tetragonal Sr<sub>2</sub>Mn<sub>2</sub>BiSbH<sub>2</sub> [P4mm] was studied in r²SCAN (remark: with a line 84% as strong at 745 cm⁻¹), where its strongest infrared line equals 800 cm⁻¹.

Within PBEsol, monoclinic Li<sub>6</sub>C<sub>3</sub>Cl<sub>2</sub> [C2/m] is found to have a formation energy of -0.6 eV per atom.

Within HSE06, chalcopyrite BeCN2 [I-42d] (no spin) is found to have a calculated band gap of 5.2 eV.

monoclinic Si<sub>3</sub>As<sub>4</sub> [C2/m] was studied in r²SCAN, where its density equals 3.53 g/cm³, its energy above competing phases equals 39 meV/atom and its cohesive energy equals 3.72 eV/atom.

NaCdBSe3 [P-1] was studied in r²SCANh, where its formation energy equals -0.6 eV per atom.

Within r²SCAN, triclinic MnSiP<sub>5</sub> [P-1] is found to have an electronic permittivity of 18.07, a lowest optical vibration of 161 cm⁻¹, a highest vibration at Γ, with the longitudinal shift of 537 cm⁻¹, a largest principal refractive index of 4.31 and a mean Born charge of Mn of -6.70 e.

Within r²SCAN, rhombohedral ordered Ga<sub>0.5</sub>Al<sub>0.5</sub>F<sub>3</sub> [R-3] (temperature: 300) is found to have a lattice thermal conductivity along c at 300 K by the Boltzmann equation in r2SCAN of 15.38 W/(m K).

A (201)-oriented surface of orthorhombic Rb<sub>2</sub>Ag<sub>5</sub>Au<sub>5</sub> [Pmmm] was studied in r²SCAN, where its surface energy equals 0.7 J/m².

A (11-20)-oriented surface of rhombohedral CaY<sub>4</sub>ReIr<sub>2</sub>AlH<sub>24</sub> [R3m] was studied in r²SCAN, where its ionization potential equals 4.4 eV.

trigonal SnSeS [P-3m1] (temperature: 300) was studied in r²SCAN+rVV10, where its lattice thermal conductivity in r2SCAN with dispersion forces at 300 K in the best direction equals 11.8 W/(m K), its mean lattice thermal conductivity with one isotope of each element at 300 K by the Boltzmann equation in r2SCAN equals 8.35 W/(m K), its share of the heat-carrying phonons' scattering that is by four-phonon collisions at 300 K by the Boltzmann equation in r2SCAN equals 4.6 %, its free path beyond which half of the heat is carried at 300 K by the Boltzmann equation in r2SCAN equals 43.2 nm, its lattice thermal conductivity along a at 300 K by the Boltzmann equation in r2SCAN equals 11.85 W/(m K) and its lattice thermal conductivity along b at 300 K by the Boltzmann equation in r2SCAN equals 11.85 W/(m K).

Within r²SCAN's bands fitted to HSE06's (with spin-orbit coupling), orthorhombic RuTe<sub>2</sub> (temperature: 300, bands: hse06, carriers: electrons, doping: 19) is found to have a band gap of the bands used, in HSE06 with spin-orbit coupling of 0.97 eV.

Within HSE06, cubic BaTiO3 [Pm-3m] is found to have a calculated least direct gap of 3.32 eV. Experiment gives BaTiO3 (Pm-3m) a band gap of 3.41 eV (thermal gap from high-temperature equilibrium conductivity (above 600 C), conductivity minimum vs PO2).

Within AMSET (on r²SCAN's bands), chalcopyrite AgAlSe<sub>2</sub> [I-42d] (wavelength: 355, thickness: 2000, diameter: 80, bias: 5, gap: HSE06, bands: semilocal) is found to have a mobility of electrons in the photodiode of 312.6 cm²/(V s) and a mobility of holes in the photodiode of 16.2 cm²/(V s).

Within r²SCAN, rhombohedral Sm<sub>6</sub>TaO<sub>12</sub> [R-3] is found to have a density of 7.64 g/cm³ and an energy above competing phases of 25 meV/atom.

Within r²SCAN, a (100)-oriented surface of tetragonal Mg<sub>5</sub>HgSi [P4/mmm] is found to have a surface energy of 0.7 J/m².

Within r²SCAN, quasi-harmonic to first order, rhombohedral TiVO<sub>3</sub> [R3c] is found to have a mean linear thermal expansion at 300 K by r2SCAN of 6.3 10⁻⁶/K, a mean linear thermal expansion from 300 to 1000 K by r2SCAN of 7.8 10⁻⁶/K, a mean Grüneisen parameter at 300 K by r2SCAN of 1.28 and a thermal pressure coefficient at 300 K by r2SCAN of 3.92 MPa/K.